Calculated properties

* ThSbN [P4/nmm, #129]: r²SCAN+rVV10 energy of formation -1.50 eV/atom